DFT results

Compound, Symmetry, Theory, Result
Al2IrW2, I4/mmm, DFT-r2SCAN, calculated density 13.75 g/cm^3; signed distance to the hull of all other phases (positive above) 195 meV per atom; E_coh 6.38 eV per atom; Fermi-level density of states 0.53 per eV per atom
Li2O6Ti3, Fddd, DFT-r2SCAN, calculated density 4.05 g/cm^3; signed distance to the hull of all other phases (positive above) 26 meV per atom; E_coh 6.11 eV per atom; Fermi-level density of states 0.29 per eV per atom
Al2BeCaGd2O12Si2, I4_1/acd, DFT-r2SCAN, calculated density 5.26 g/cm^3; signed distance to the hull of all other phases (positive above) 101 meV per atom; E_coh 6.52 eV per atom
BeI4Sr, Pnna, r2SCAN+rVV10, calculated density 4.68 g/cm^3; signed distance to the hull of all other phases (positive above) 10 meV per atom; E_coh 3.21 eV per atom